{"formula": "the reaction Mo(CH2CHCH2)4* + O* → Mo(CH2CHCH2)3(CH2CHCH)* + OH* on Mo(110)", "xc": "r²SCAN+rVV10//rev-vdW-DF2", "remark": "the same calculation in rev-vdW-DF2 missed its lab check", "activation energy relative to the separately adsorbed reactants [eV]": 1.38}
{"formula": "surface reaction CCC(CH3)CO(ads) + O(ads) → CCC(CH2)CO(ads) + OH(ads) on Ru(10-15)", "xc": "optB88-vdW//rev-vdW-DF2", "remark": "the same calculation in rev-vdW-DF2 missed its lab check", "activation energy relative to the separately adsorbed reactants [eV]": 1.51}
{"formula": "surface reaction CH3NC(CH3)O(ads) + O(ads) → CH3C(O)NCH2(ads) + OH(ads) on Rh(111)", "xc": "RPBE//rev-vdW-DF2", "activation energy relative to the separately adsorbed reactants [eV]": 1.68}
{"formula": "reaction of adsorbed N,N'-dimethylacetamidinate with adsorbed H2O2 to give adsorbed N,N'-dimethylacetamidine and adsorbed OOH on Ir(111)", "case": "HMe-amd: N,N'-dimethylacetamidine, Me-amd: N,N'-dimethylacetamidinate", "xc": "optB88-vdW//rev-vdW-DF2", "remark": "the same calculation in rev-vdW-DF2 missed its lab check; the top lies below the separated reactants or products", "activation energy relative to the separately adsorbed reactants [eV]": 0.04}